monoclinic Pb3ZrTi2O9 (#6) / HSE06 / calculated minimum direct energy gap: 3.530 eV
orthorhombic WCr2B3 (#38), -2% (001) biaxial strain / PBEsol / longest B–neighbour distance in the first coordination sphere: 1.812 angstrom / strain along the (001) plane normal: 1.483 %
Mg3Zn2O5 (R-3m), -1.5% biaxial strain in the (0001) plane / LDA / directional harmonic mean hole mass ⟨1/m_h*⟩⁻¹: 1.144 m0
monoclinic Ag2In2SeS3 (#5) / AM05 (remark: doubtful: it includes the strain energy of another functional's geometry) / enthalpy of formation: -0.38 eV atom⁻¹
cubic Ti6IrAu (#200), -1.5% [001] uniaxial strain / PET-MAD-S 1.6 (machine-learned potential) / strain energy: 1.933 meV/atom / uniaxial stress (tension positive): -2.539 GPa
hcp aluminum / PBE (remark: without LO-TO splitting) / highest Γ-point phonon frequency: 295 cm-1
monoclinic Si5GeN8 (#9), -1% (001) biaxial strain / PBEsol / strain energy: 3.196 meV/atom / average in-plane normal stress (+ tensile, − compressive): -4.591 GPa
CsRbI8 (Pc) / PBE / calculated minimum direct energy gap: 1.764 eV
orthorhombic Hf4Sn2SiGeO16 (#47), +1% [010] uniaxial strain / PBE / longest Si–neighbour distance in the first coordination sphere: 1.965 angstrom / mean strain normal to the load axis: -0.168 %
AlNbO4 (P21/c) / PW91 / atomic volume: 9.6 Å3/atom
monoclinic Ge2Bi2Te5 (#8) / PBE / calculated minimum direct energy gap: 0.395 eV
hexagonal WMoSe2Te2 (#187), -1.2% (0001) biaxial strain / PBE+D3(BJ) / strain energy: 4.190 meV/atom / average in-plane normal stress (+ tensile, − compressive): -2.461 GPa